{"compound": "Ga4P3N", "space_group": "P-43m", "method": "optB88-vdW", "energy of mixing from GaP and GaN in the F-43m structure [meV/atom]": 152.9}
{"compound": "Ga4PN3", "space_group": "P-43m", "method": "LDA", "energy of mixing from GaP and GaN in the F-43m structure [meV/atom]": 217.0}